At the r2SCAN+U level, Sr3TiTaO7 (Imm2) shows an average Bader volume of Sr of 16.6 Å^3, an average Bader volume of Ti of 7.3 Å^3, an average Bader volume of Ta of 9.1 Å^3 and an average Bader volume of O of 13.9 Å^3.
At the r²SCAN level, Cs3Mo2O7Br (P6_3/mmc) shows an electron occupation of the 5p subshell per cesium atom of 6.0, an occupied Cs 5p band centre relative to the VBM of -6.35 eV, an electron occupation of the 4d subshell per molybdenum atom of 3.5, an occupied Mo 4d band centre relative to the VBM of -4.14 eV, an electron occupation of the 2p subshell per oxygen atom of 4.8 and an occupied O 2p band centre relative to the VBM of -2.55 eV.
At the r2SCAN + spin-orbit coupling level, the strontium magnesium chloride SrMgCl4 (I4_1/a) shows a valence-band spin-splitting energy of 0.00 meV, a valence-band spin-splitting constant of 0.00 eV Å, a conduction band spin-splitting energy of 0.00 meV and a k-linear conduction-band spin-splitting coefficient of 0.00 eV Å.
At the HSE06 level, Li3RaSb2 (C2/m) shows a calculated minimum direct energy gap of 0.95 eV, a calculated band gap with SOC of 0.37 eV and a calculated Eg^dir (with SOC) of 0.88 eV.
At the r2SCAN+U level, Ca2FeSbO6 (P2_1/m) shows a bulk elastic modulus of 166 GPa.
At the r²SCAN level, the potassium copper oxide KCuO2 (Cmcm) shows an electron DOS effective mass of 3.7 m0, an effective density of states at the conduction band edge at 300 K of 1.8e+20 per cm³, an energy separation between the two lowest conduction bands of 0.00 eV, a hole effective mass of 3.1 m0, a hole DOS mass mdh of 7.2 m0 and a valence band effective density of states Nv at 300 K of 4.8e+20 per cm³.
According to r²SCAN, intermetallic Sr2Ir2Zn3 (C2/m) has a density of electronic states at εF of 0.44 per eV per atom.
At the r2SCAN+rVV10 level, the calcium lanthanum yttrium telluride Ca2LaYTe4 (P2/m) shows a density of electronic states at εF of 0.46 per eV per atom.
According to r²SCAN, the yttrium magnesium indium germanide YMgInGe2 (P3m1) has an yttrium electric field gradient (Vzz) of 0.58 ×10²¹ V/m², an Y quadrupolar asymmetry parameter ηQ of 0.00, a magnesium electric field gradient (Vzz) of 0.62 ×10²¹ V/m², a Mg quadrupolar asymmetry parameter ηQ of 0.00, a Mg NQCC (absolute value) of 3.00 MHz and a highest ν_NQR(Mg) of 0.901 MHz.
At the r²SCAN level, intermetallic Y2Ni15Ir2 (R-3m) shows a modulus of the Ni atomic spin moment with SO coupling of 0.62 μB, a modulus of the Ir atomic spin moment with SO coupling of 0.53 μB and a net spin magnetisation including spin-orbit coupling of 9.04 μB per formula unit.
At the r²SCAN level, intermetallic YFe4Ni8 (I4/mmm) shows an atomic volume of 12.4 Å³ per atom.
According to r2SCAN+rVV10, ScPaTe4 (C2/m) has an effective mass of electrons of 10.00 m0.
At the r²SCAN level, intermetallic Y3MgAl8 (P3m1) shows an optical absorption per unit volume of a small spherical particle in water between 400 and 700 nm of 11 μm²/μm³ and an optical absorption per unit volume of a small spherical particle in water between 700 and 1350 nm of 4.4 μm²/μm³.
According to r2SCAN+U, Ca3Fe2(SeO3)6 (R-3c) has a Pugh's ductility index (B/G) of 1.87, a P-wave velocity VP of 4.96 km/s, a transverse acoustic velocity of 2.77 km/s, a Debye sound velocity vD of 3.08 km/s, a Debye temperature of 379 K and an amorphous limit of the lattice thermal conductivity of 0.99 W/mK.
According to r²SCAN, Zr2TiNiPd3As4 (Pm) has an average Bader volume of Zr of 13.9 Å^3, an average Bader volume of Ti of 10.8 Å^3, an average Bader volume of Ni of 12.9 Å^3, an average Bader volume of Pd of 18.1 Å^3 and an average Bader volume of As of 21.0 Å^3.
According to r²SCAN, SrTi(BO3)2 (R-3) has an electron occupation of the 3d subshell per titanium atom of 1.9, an occupied Ti 3d band centre relative to the VBM of -3.42 eV, an electron occupation of the 2p subshell per boron atom of 1.0, an occupied B 2p band centre relative to the VBM of -4.27 eV, an electron occupation of the 2p subshell per oxygen atom of 5.0 and an occupied O 2p band centre relative to the VBM of -2.54 eV.
At the r²SCAN level, intermetallic FeNiRh (I4mm) shows an optical absorption per unit volume of a small spherical particle in water between 400 and 700 nm of 11 μm²/μm³ and an optical absorption per unit volume of a small spherical particle in water between 700 and 1350 nm of 3.5 μm²/μm³.
At the r²SCAN level, Pd2Au13 (P-1) shows an electron occupation of the 4d subshell per palladium atom of 9.5, an occupied Pd 4d band center relative to the Fermi level of -2.16 eV, an electron occupation of the 5d subshell per gold atom of 9.8 and an occupied Au 5d band center relative to the Fermi level of -4.23 eV.
At the r²SCAN level, the strontium palladium copper arsenide SrPdCuAs2 (I-4m2) shows a formation energy from the elements of -0.72 eV/atom.
According to r²SCAN, AgPbSbS3 (P2_1/c) has an electron DOS effective mass of 0.81 m0, an effective density of states at the conduction band edge at 300 K of 1.8e+19 per cm³, an energy separation between the two lowest conduction bands of 0.17 eV, a hole effective mass of 1.4 m0, a hole DOS mass mdh of 2.7 m0 and a valence band effective density of states Nv at 300 K of 1.1e+20 per cm³.
According to r2SCAN+U, LaMnAl11O19 (P63mc) has a Pugh's ductility index (B/G) of 1.83, a P-wave velocity VP of 9.03 km/s, a transverse acoustic velocity of 5.08 km/s, a Debye sound velocity vD of 5.65 km/s, a Debye temperature of 796 K and an amorphous limit of the lattice thermal conductivity of 2.4 W/mK.
At the r²SCAN level, CuAl2(P2O7)2 (P21/c) shows an elastic stiffness constant C11 of 183 GPa, an elastic stiffness constant C12 of 43.8 GPa, an elastic stiffness constant C13 of 29.7 GPa, an elastic stiffness constant C22 of 163 GPa, an elastic stiffness constant C23 of 28.0 GPa and an elastic stiffness constant C33 of 175 GPa.
At the r²SCAN level, the uranium iridium silicide UIrSi3 (I4mm) shows an imaginary part of the interband dielectric function at 0.5 eV of 62, an imaginary part of the interband dielectric function at 0.75 eV of 48, an imaginary part of the interband dielectric function at 1 eV of 27, an imaginary part of the interband dielectric function at 1.25 eV of 23, an imaginary part of the interband dielectric function at 1.5 eV of 21 and an imaginary part of the interband dielectric function at 2 eV of 21.
At the r2SCAN + spin-orbit coupling level, ordered K0.5Na0.5MgSi2O5F (C2/m) shows a r2SCAN Eg w/ SOC of 6.14 eV.